crystal, symmetry, functional, remark, enthalpy of mixing ΔH_mix from the P41212 end members SnF2 and GeF2 [meV/atom]
SnGeF4, C2221, HSE06, doubtful: it includes the strain energy of another functional's geometry, 0.726